Calculated properties

Within ωB97M-V/SMD//B3LYP-D4, the Ti-N bond-breaking reaction in wet etching of an oxidized titanium nitride surface (modeled as the cluster Ti(OH)3-NHTi(OH)3) by aqueous HF (pathway with the entering group first bound to the metal, at 1 M etchant with 3 more explicit waters) (remark: this method missed its lab check; includes the metal's uptake of water; the metal may hold too few waters; forms with a further bridge, which can be much lower, were left out) is found to have an electronic energy of the intermediate (bond intact, new non-water ligand on the metal) relative to separated reactants of -147.8 kJ/mol.